| compound | system | functional | remark | result |
|---|---|---|---|---|
| the gas-phase reaction Ru(chd)(CO)2 + SiH3NHSiH3 → RuH(N(SiH3)2)(chd)(CO)2 | second reactant: a molecular model of an imide bridge; surface modeled: silicon nitride; chd: 1,3-cyclohexadiene | PBE0-D3(BJ)//ωB97X-D3(BJ) | not checked against measurements; the new group bends back onto the metal, which a surface may not allow; a species has a lower, rearranged form; an atom bridges the metal and another atom in the product | ΔH_r(T = 298 K) -21.5 kJ mol⁻¹ |
| gas-phase ligand exchange Al(CH3)2Cl + Si(CH3)3(N(CH3)2) → Al(N(CH3)2)(CH3)Cl + Si(CH3)4 | - | r2SCAN-D4//ωB97X-D3(BJ) | not checked against measurements | ΔH_r(T = 298 K) -39.2 kJ mol⁻¹ |
| bimolecular oxidative-addition reaction between Pt(CH2CHCH2)2(g) and GeH4(g) producing PtH(CH2CHCH2)2(GeH3)(g) | - | PW6B95-D3(BJ)//ωB97X-D3(BJ) | the same calculation in ωB97M-V missed its lab check on transition metals' reaction enthalpies | ΔH_r(T = 298 K) -3.3 kJ mol⁻¹ |
| gas-phase protolysis Ru(acac)2(CO)2 + H2O2 → Ru(acac)(OOH)(CO)2 + Hacac | Hacac: acetylacetone (enol), acac: acetylacetonate | r2SCAN-D4//ωB97X-D3(BJ) | the same calculation in ωB97M-V missed its lab check on transition metals' reaction enthalpies | ΔH_r(T = 298 K) 75.4 kJ mol⁻¹ |
| gas-phase addition WO2Cl2 + SiH3N(CH3)2 → WO(N(CH3)2)(SiH3O)Cl2 | - | PW6B95-D3(BJ)//ωB97X-D3(BJ) | not checked against measurements | ΔH_r(T = 298 K) -109.4 kJ mol⁻¹ |
| protolysis reaction WF6(g) + CH3C(O)OH(g) → W(CH3C(O)O)F5(g) + HF(g) | - | r2SCAN-D4//ωB97X-D3(BJ) | the same calculation in ωB97M-V missed its lab check on transition metals' reaction enthalpies | ΔH_r(T = 298 K) 43.3 kJ mol⁻¹ |
| homogeneous gas reaction in which MoO2I2 and SiCl4 swap ligands to yield MoO2ClI and SiCl3I | - | CCSD(T)//ωB97X-D3(BJ) | not checked against measurements | ΔH_r(T = 298 K) 26.1 kJ mol⁻¹ |
| the gas-phase ligand exchange MoCl4 + Al(C2H5)3 → Mo(C2H5)Cl3 + Al(C2H5)2Cl | - | PBE0-D3(BJ)//ωB97X-D3(BJ) | not checked against measurements | ΔH_r(T = 298 K) -79.6 kJ mol⁻¹ |
| the gas-phase protolysis Cu(P(CH3)3)(acac) + HI → Cu(P(CH3)3)I + Hacac | Hacac: acetylacetone (enol), acac: acetylacetonate | PW6B95-D3(BJ)//ωB97X-D3(BJ) | the same calculation in ωB97M-V missed its lab check on transition metals' reaction enthalpies | ΔH_r(T = 298 K) -78.2 kJ mol⁻¹ |
| the gas-phase ligand exchange Ti(CH3)2Cp2 + AlCl3 → Ti(CH3)2CpCl + AlCpCl2 | - | PW6B95-D3(BJ)//ωB97X-D3(BJ) | not checked against measurements | ΔH_r(T = 298 K) 28.6 kJ mol⁻¹ |
| formation of Sn(CH2)(CH3)3 and HCl from Sn(CH3)4 and a free Cl atom via gas-phase abstraction | - | PBE0-D3(BJ)//ωB97X-D3(BJ) | - | ΔH_r(T = 298 K) -6.5 kJ mol⁻¹ |
| homogeneous gas reaction in which TaHBr4 and BH3 swap ligands to yield TaH2Br3 and BH2Br | - | ωB97M-V//ωB97X-D3(BJ) | not checked against measurements | ΔH_r(T = 298 K) 49.4 kJ mol⁻¹; reaction Gibbs energy Δ_rG at 100 °C and 1 bar 41.5 kJ mol⁻¹; reaction Gibbs energy Δ_rG at 200 °C and 1 bar 39.1 kJ mol⁻¹; reaction Gibbs energy Δ_rG at 300 °C and 1 bar 36.7 kJ mol⁻¹; reaction Gibbs energy Δ_rG at 400 °C and 1 bar 34.2 kJ mol⁻¹ |
| gas-phase addition MoOCl4 + SiH3N(CH3)2 → Mo(N(CH3)2)(SiH3O)Cl4 | - | ωB97M-V//ωB97X-D3(BJ) (ωB97X-V for some structures) | not checked against measurements | ΔH_r(T = 298 K) -33.9 kJ mol⁻¹; reaction Gibbs energy Δ_rG at 100 °C and 1 bar 29.0 kJ mol⁻¹; reaction Gibbs energy Δ_rG at 200 °C and 1 bar 46.9 kJ mol⁻¹; reaction Gibbs energy Δ_rG at 300 °C and 1 bar 64.8 kJ mol⁻¹; reaction Gibbs energy Δ_rG at 400 °C and 1 bar 82.6 kJ mol⁻¹ |
| gas-phase conversion of WBr3F2 to WBr2F3 via protonolysis by HF with release of HBr | - | PBE0-D3(BJ)//ωB97X-D3(BJ) | the same calculation in ωB97M-V missed its lab check on transition metals' reaction enthalpies; strong spin-orbit coupling is left out | ΔH_r(T = 298 K) 5.1 kJ mol⁻¹ |
| protolysis reaction ScCl3(g) + CH3C(O)OH(g) → Sc(CH3C(O)O)Cl2(g) + HCl(g) | - | CCSD(T)//ωB97X-D3(BJ) | the same calculation in ωB97M-V missed its lab check on transition metals' reaction enthalpies | ΔH_r(T = 298 K) -78.5 kJ mol⁻¹ |
| bimolecular oxidative-addition reaction between W(CO)5(g) and HBr(g) producing WHBr(CO)5(g) | - | PBE0-D3(BJ)//ωB97X-D3(BJ) | the same calculation in ωB97M-V missed its lab check on transition metals' reaction enthalpies; the path may end in a higher isomer of the product | ΔH_r(T = 298 K) -113.4 kJ mol⁻¹ |